Computed values

With CCSD(T)//ωB97X-D3(BJ), we obtain for loss of a neutral Os atom on electron ionization of gaseous Os(OH) to leave OH⁺ and 2 free electrons (remark: not checked against measurements; includes a large, rough spin-orbit shift) a thermodynamic energy threshold E_thr at 0 K of 16.44 eV. Calculations on substitutional arsenic on the oxygen site in monoclinic HfO₂ (P2₁/c, monoclinic) (O site with 3 Hf ligands, mean bond length 2.08 Å, net spin moment 1 μB when the charge is 0 and 0 μB when it is -1) with HSE (remark: one charge is never the lowest (negative U); the host also self-traps holes; such barriers missed their lab check, and real ones can be far lower) yield a Marcus hole-capture barrier, q = -1 of 1.70 eV.